DFT results

Crystal, Space group, System, Theory, Remark, Conduction-band effective mass [m0]
Sn₄S₂SeTe, "Pm, no. 6", -, GLLB-SC, -, 0.25
Sr₂BiNbO₆, "Amm2, no. 38", -, r²SCAN+rVV10, -, 0.83
Pb₂F₂ClBr, "P4mm, no. 99", "+3% [100] uniaxial strain, lateral dimensions fixed", r2SCAN, -, 0.47
BaSc₂Si₂, "P4mm, no. 99", -, WC, doubtful, 2.43
KBiTi2O6, Pmm2, -, PBEsol, -, 1.21
MgNiF₄, "Cmmm, no. 65", -, PBEsol, -, 2.08
InAlO₃, "R3̄, no. 148", -, PBEsol, -, 0.27
Li3Ag2F5, Immm, -0.8% biaxial strain in the (001) plane, r2SCAN, -, 0.95
ordered Al₀.₂₅Ga₀.₇₅P, "P4̄3m, no. 215", "(001) in-plane biaxial strain of +2.4%, no out-of-plane cell relaxation", r2SCAN, -, 0.32
WSe2, -, "sheet, +0.5% biaxial strain in its plane", WC, -, 0.31
Hf₃PtS₃Se₅, "P3m1, no. 156", -, LAK, -, 0.57
wolframite-type scandium niobate, "P2/c, no. 13", under biaxial strain of -1% in the (001) plane, r2SCAN, -, 1.77